Task: estimate the HSE06+D3(BJ) result for AlGa₂N₂Sb (P6₃mc) (remark: doubtful).
Answer: density of states within about 0.4 eV of the Fermi energy 0.139 states/eV per atom

Task: estimate the MS2 result for Cu₃Cr₂Ge (P6₃/mmc) (remark: not the ground state).
Answer: density of states within about 0.4 eV of the Fermi energy 0.603 states/eV per atom, spin polarization near EF 29.19 % and highest spin magnetic moment among all atomic sites 3.631 μB

Task: estimate the DFT-HSE06 result for W₁₂AlNb₂ (I4/m) ([110]–[001] shear strain: +3%).
Answer: density of states within about 0.4 eV of the Fermi energy 0.471 states/eV per atom, strain energy 4.825 meV/atom and shear stress 3.332 GPa

Task: estimate the r²SCAN+rVV10 result for Mn7Ga2O6 (C2/m).
Answer: density of states within about 0.4 eV of the Fermi energy 0.360 states/eV per atom, spin polarization near EF 39.27 % and highest spin magnetic moment among all atomic sites 3.950 μB

Task: estimate the HISS result for Ni₄NbTa (P-3m1).
Answer: density of states within about 0.4 eV of the Fermi energy 0.890 states/eV per atom

Q: What does r²SCAN+rVV10 give for Hg₃NiTi₈ (P4/mmm)?
A: The density of states within about 0.4 eV of the Fermi energy is 0.872 states/eV per atom.

Task: estimate the DFT (LDA) result for Ru₂CaBaO₆ (Pmn2₁) (at a pressure of 7.5 GPa).
Answer: density of states within about 0.4 eV of the Fermi energy 0.801 states/eV per atom

Task: estimate the DFT-r2SCAN result for Cr2TiVN4 (Cm) (on the lattice of Cr2TiNbN4).
Answer: density of states within about 0.4 eV of the Fermi energy 0.363 states/eV per atom, spin polarization near EF 24.85 % and highest spin magnetic moment among all atomic sites 2.554 μB